Computed values

At the r²SCAN level, $\mathrm{V_{N}}^{0}$ in ScHf$_{4}$N$_{4}$ in I4/m shows a vacancy-induced change in total magnetic moment of 0.00 Bohr magnetons.
At the r²SCAN level, a (11$\bar{2}$0)-oriented PdTl surface in P6$_{3}$/mmc (remark: on (11−20), O next to Tl, H to Pd) shows a r2SCAN energy of H$_{2}$O fragments coadsorbed on neighboring sites of -0.40 eV.